Ti3ON3 in I-43m
functional: r²SCAN
remark: metallic, and in good metals electrons carry most of the heat
bulk/shear modulus ratio: 1.40
longitudinal wave velocity: 8.74 km s⁻¹
transverse sound velocity: 5.29 km s⁻¹
mean sound speed: 5.85 km s⁻¹
Debye characteristic temperature: 791 K
κ_min: 2.2 W/m-K

rhombohedral Ag2 Ca4 Ga1 Zn1 in R-3m, No. 166
functional: r²SCAN
unscreened plasma frequency: 4.56 eV
Fermi velocity vF (rms): 6.67 ×10⁵ m/s
bulk resistivity × electron mean free path: 17.2 ×10⁻¹⁶ Ω m²
smallest intraband plasma frequency: 4.47 eV
maximum plasma energy ħω_p: 4.74 eV
product of resistivity and electron mean free path along the most favourable axis: 16.8 ×10⁻¹⁶ Ω m²